TaCo2Al (space group Fm-3m), (110) surface, 8.3 Å film / DFT (PBEsol) / magnetic moment 0.0 μB/atom
MnFe2PdNi2 (space group P4/mmm, No. 123), (110) surface plane, thickness t = 7.4 Å / HSE06 hybrid DFT / magnetic moment 2.1 μB/atom
CrCo2Ge (space group Fm-3m) / WC / magnetic moment 1.0 μB/atom
RbCrCl3 (space group C2/c, No. 15) / HSEsol (remark: not the ground state) / magnetic moment 0.8 μB/atom
MoTlOI4 (space group C2, No. 5) / HSE06 hybrid DFT (remark: not the ground state) / magnetic moment 0.1 μB/atom
L12 CrNi3 (space group Pm-3m) / HSE06 hybrid DFT (remark: doubtful: the run may have ended in a false, metastable or unconverged electronic or spin state) / magnetic moment 1.3 μB/atom
UCuBi2 (space group P4/nmm), (100) surface, 6.8 Å film / mTASK (remark: not the ground state) / magnetic moment 0.7 μB/atom
NaTmS2O8 (space group P21/m), (010) surface, 10.3 Å film / HISS / magnetic moment 0.2 μB/atom